| Formula | Symmetry | System | Method | Result |
|---|---|---|---|---|
| Ir4SiTe7 | R3, No. 146 | - | r2SCAN meta-GGA | ρ 10.69 g cm⁻³; formation energy with respect to competing phases 84 meV atom⁻¹; atomization energy per atom 4.40 eV/atom; D(E_F) 0.55 per eV per atom |
| Cu6TeS2 | P1, No. 1 | - | r²SCAN+rVV10 | ρ 6.51 g cm⁻³; atomization energy per atom 3.80 eV/atom |
| Pt3Pa | P63/mmc, No. 194 | (10-13) slab | r2SCAN meta-GGA | E_vac − E_F 3.97 eV |
| Zn2(NH2)F3 | Cmcm | - | HSE06 hybrid DFT | net spin moment 0.00 μB per atom |